Simulation summary

compound & space group & system & functional & remark & result \\
\hline
ordered PbZr$_{0.5}$Ti$_{0.5}$O$_3$ & R3m & Rh atom occupying a Ti lattice site & DD-RSH-CAM & - & nearest-neighbour Rh–O distance, charge state +4 1.82 Å; Rh off-site displacement, q = +4 0.25 Å; nearest-neighbour Rh–O distance, charge state +3 1.77 Å; Rh off-site displacement, q = +3 0.21 Å; nearest-neighbour Rh–O distance, charge state +1 1.76 Å; Rh off-site displacement, q = +1 0.16 Å \\
cuprite Cu$_2$O & - & Rh atom occupying a Cu lattice site & hybrid DFT (HSE06) & - & nearest-neighbour Rh–O distance, charge state +1 1.96 Å; Rh off-site displacement, q = +1 0.00 Å; nearest-neighbour Rh–O distance, charge state 0 2.02 Å; Rh off-site displacement, q = 0 0.00 Å; nearest-neighbour Rh–O distance, charge state -1 2.05 Å; Rh off-site displacement, q = -1 0.00 Å \\
rhombohedral AlLaO$_3$ & - & Rh atom occupying a La lattice site & DD-RSH-CAM & - & nearest-neighbour Rh–O distance, charge state 0 1.89 Å; Rh off-site displacement, q = 0 1.00 Å; nearest-neighbour Rh–O distance, charge state -1 2.11 Å; Rh off-site displacement, q = -1 0.88 Å; nearest-neighbour Rh–O distance, charge state -2 2.33 Å; Rh off-site displacement, q = -2 0.53 Å \\
ceria (CeO$_2$) & - & Rh atom occupying a Ce lattice site & hybrid DFT (HSE06) & - & nearest-neighbour Rh–O distance, charge state +4 1.92 Å; Rh off-site displacement, q = +4 0.46 Å; nearest-neighbour Rh–O distance, charge state 0 2.07 Å; Rh off-site displacement, q = 0 0.03 Å; nearest-neighbour Rh–O distance, charge state -1 2.13 Å; Rh off-site displacement, q = -1 0.00 Å \\
Al$_2$MgO$_4$ spinel & - & Rh atom occupying an Al lattice site & DFT (r2SCAN) & this charge state isn't settled & nearest-neighbour Rh–O distance, charge state -1 2.10 Å; Rh off-site displacement, q = -1 0.01 Å; nearest-neighbour Rh–O distance, charge state -2 2.10 Å; Rh off-site displacement, q = -2 0.02 Å \\